CuGe2As3 in Imm2, No. 44 by TM -> density of states N(E) averaged over approximately EF ± 0.2 eV 0.106 states/eV per atom